## amorphous SiO2 with 4.1 OH per 100 Å² of surface, MoO2Cl2 adsorbed on a full inhibitor layer of 1,2,4-triazole (bound by triazole + OH* → C2H2N3* + H2O; 3.4 per nm²), slab cell with a surface area of 1.45 nm²
transition-state theory on ωB97M-V//r²SCAN+rVV10 results
remark: not checked against measurements; one patch of a glass that a learned potential made; the slab has a lower form; with estimated vibrations
Arrhenius desorption activation energy of the intact molecule at 400 °C: 0.92 eV
log10 of the rate coefficient for molecular desorption in s⁻¹ at 250 °C: 8.4
log10 of the rate coefficient for molecular desorption in s⁻¹ at 400 °C: 10.4
log10 of the rate coefficient for molecular desorption in s⁻¹ at 550 °C: 11.7

## amorphous HfO2 with 6.7 OH per 100 Å² of surface, reaction O-[C4H12NSi]* + Hf(NEtMe)4 → O-Hf(NEtMe)3* + [C4H12NSi]NEtMe (Hf(NEtMe)4 = tetrakis(ethylmethylamido)hafnium) at a full inhibitor layer of bis(dimethylamino)dimethylsilane (bound by SiMe2(NMe2)2 + H* → SiC4H12N* + C2H7N; 1.7 per nm²), 1.19 nm² slab cell, gas phase at 10 Pa
transition-state theory on optB88-vdW//r²SCAN+rVV10 results
remark: not checked against measurements; a higher saddle may lie on the way; from a constrained structure, not a true saddle; one patch of a glass that a learned potential made; other bonds change too; the true top may be higher; with estimated vibrations
log10(k/s⁻¹) from the adsorbed state at 250 °C: -7.2

## bare RuAl(110), Zn atom (in C2H5Zn; bonded to C, and to 2 Ru of the surface) of reacted ZnEt2 (split into C2H5Zn (on Ru) and C2H5 (on Ru)), coverage 1.00 per nm²
PBEsol ΔSCF on r²SCAN+rVV10 geometries results
remark: its lab check passed, but had no case like this; its calibration, in a metal, may not carry over; other products may be lower
E_B(Zn 2p3/2) (E_F = 0, calibrated to one experimental line): 1020.87 eV

## SiCl3CH2CHCH2 on Si-terminated CoSi2(111)
RPBE//rev-vdW-DF2 results
remark: the same calculation in rev-vdW-DF2 missed its lab check
adsorption energy ΔE_ads (exothermic negative): 0.63 eV
formation energy relative to CH4(g), SiH4(g), HCl(g) and H2(g): 1.76 eV

## 2×1-reconstructed Si(001) with rebonded SB steps, otherwise H-terminated, reaction Cl* + H* → HCl(g) (recombinative desorption) at the two atoms of the upper terrace's last dimer (Si-Cl and Si-H), lateral cell area of 4.73 nm²
HSE06-D3(BJ)//r²SCAN+rVV10 with a ωB97M-V cluster correction results
remark: r2SCAN+rVV10 missed its lab check on barriers; a bare dimer is flat rather than buckled in some state
forward activation energy: 2.83 eV
activation energy of the reverse reaction starting from the adsorbed products: 0.00 eV

## GeSi3 (space group P-4m2), Ga on Si's site, an ordered alloy, on the 2g site with 2 Si + 2 Ge neighbours at a mean 2.38 Å, with the pure elements as reservoirs
HSE06 results
remark: not checked against measurements
defect formation energy at mid-gap: 0.39 eV
ground-state defect charge for E_F − E_V = E_g/2: -1 e
formation energy (charge 0, Fermi level at VBM): 0.64 eV
formation energy (charge -1, Fermi level at VBM): 0.85 eV

## amorphous Si3N4 with 4.3 NH2 and 4.3 NH per nm², (cyclopentadienyl)tris(dimethylamido)hafnium adsorbed on a full inhibitor layer of CF3COOH (bound by CF3COOH + NH2* → C2O2F3* + NH3; 3.4 per nm²), less one molecule per cell,, 1.16 nm² cell, gas at 10 Pa
transition-state theory on optB88-vdW//r²SCAN+rVV10 results
remark: not checked against measurements; one patch of a glass that a learned potential made; the slab has a lower form; with estimated vibrations
lg θ_eq for molecular adsorption at 250 °C, with no reactions considered: -3.5

## polar orthorhombic (Pca21) ZrO2 with Al on 6.25% of the cation sites, Sc on 6.25% of the cation sites and compensating vacancies on 3.12% of the O sites, stress-free, one quasi-random Zr28Al2Sc2O62 cell, single domain, axis 1 the long one and 3 along the polarization as counted from fluorite
r2SCAN results
remark: not checked against measurements; the polar phase is strongly distorted; a more distorted form of the stress-free polar phase is lower
stiffness matrix element C11: 276 GPa
stiffness matrix element C22: 367 GPa
stiffness matrix element C33: 366 GPa
stiffness matrix element C23: 123 GPa
stiffness matrix element C13: 90 GPa
stiffness matrix element C12: 114 GPa